Compound  Space group  Method  Result
Rh4SiAs3  Pm  DFT-r2SCAN  plasma energy ħω_p 3.00 eV; √⟨v_F²⟩ 3.72 ×10⁵ m/s; figure of merit ρ0λ 23.4 ×10⁻¹⁶ Ω m²; plasma frequency along the direction where it is lowest 2.17 eV; max. plasma freq. 3.58 eV; figure of merit ρλ along the optimal transport axis 18.0 ×10⁻¹⁶ Ω m²
C6H14Ge3N2O6  P21212, no. 18  r²SCAN+rVV10  Ge 4p electron count per atom (filled states) 1.0; germanium 4p band centre (filled states only, valence band top at zero) -3.96 eV; C 2p electron count per atom (filled states) 2.9; carbon 2p band centre (filled states only, valence band top at zero) -5.15 eV; O 2p electron count per atom (filled states) 5.0; oxygen 2p band centre (filled states only, valence band top at zero) -2.03 eV
YFeO3  P63/mmc, no. 194  DFT-r2SCAN  mean atomic spin moment of iron including its induced spin density 4.73 μB
MgPd2Al2  P4/mbm, no. 127  DFT-r2SCAN  incompressibility 128 GPa